Calculated properties

Crystal; Symmetry; System; Theory; Remark; Result
HfZrO₄; Cmmm, no. 65; Ba at the Hf position; r²SCAN; -; "number of unpaired spins in charge state +2 0.0; number of unpaired spins in charge state +1 1; number of unpaired spins in charge state 0 0.0; number of unpaired spins in charge state -1 1; number of unpaired spins in charge state -2 0.0"
the gas-phase oxidative addition IrCl3 + Si2H6 → Ir(SiH3)2Cl3; -; -; PBE0-D3(BJ)//ωB97X-D3(BJ); "the same calculation in ωB97M-V missed its lab check on activation energies; strong spin-orbit coupling is left out"; ΔH‡(298 K) relative to separated reactants on the triplet surface -130.9 kJ/mol
clean (111) surface of Al; -; reaction Pt(MeCp)Me3 → Pt(MeCp)Me2* + Me* (dissociative adsorption), periodic surface cell, 1.10 nm²; r2SCAN+rVV10; other bonds change too; zero-point vibrational contribution to the energy of reaction, with the separated reactants as the zero of energy and the product as the final state -0.06 eV
HF-induced Ti–N bond rupture in the oxidized titanium nitride surface model TiF₃-NHTi(OH)₃ under aqueous conditions; -; microsolvated by 3 extra waters, 1 mol/L etchant, metal binds the entering ligand first; B3LYP-D4/C-PCM; "this method missed its lab check; the metal has fewer neighbors than in many solids, so may react far more easily than its film; the metal may hold too few waters; ωB97M-V's barriers on metals are below measured ones; forms with a further bridge, which can be much lower, were left out"; increase in Gibbs energy at 25 °C across the pair of points setting the barrier in ωB97M-V 38.5 kJ/mol